Calculated properties

compound	theory	remark	result
Ti(N(CH3)2)3Cp adsorbed on N/Ti-terminated TiN(100)	rev-vdW-DF2	this method missed its lab check	energy of formation from gaseous Ti(N(CH<sub>3</sub>)<sub>2</sub>)3Cp -0.88 eV; E<sub>form</sub> using solid Ti and CH<sub>4</sub>, NH<sub>3</sub> and H<sub>2</sub> gases as references 8.48 eV
CH<sub>3</sub>CH<sub>2</sub>C(O)CHCHCHCH* → CH<sub>3</sub>CHC(O)CHCHCHCH* + H* on Ni(111)	harmonic transition-state theory on rev-vdW-DF2	this method missed its lab check on barriers	log10 k<sub>f</sub>(200 °C) in s⁻¹ 9.7; log10 k<sub>f</sub>(300 °C) in s⁻¹ 10.3; log10 k<sub>f</sub>(400 °C) in s⁻¹ 10.6